Compound; Symmetry; Case; Functional; Remark; Quadrupole coupling eQVzz/h of ⁹¹Zr [MHz]; Field-gradient asymmetry η
baddeleyite (ZrO2); -; Cl_O-Hf_Zr pair, charge 0, spin 1/2, on the O site with 3 Zr at a mean 2.09 Å, about C1 symmetry, nucleus: Zr with 7 O at 2.06 to 2.29 Å, 3.12 Å from the atom with the most spin; HSE06 hybrid DFT; not checked against measurements; -8.26; 0.71
HfZrO4; Pc; Cr on Hf's site, polar orthorhombic phase, Hf and Zr in alternate (001) planes, charge -2, spin 2, about C1 symmetry, nucleus: Zr with 7 O at 2.05 to 2.24 Å, 3.39 Å from the atom with the most spin; HSE06 hybrid DFT; not checked against measurements; -20.6; 0.30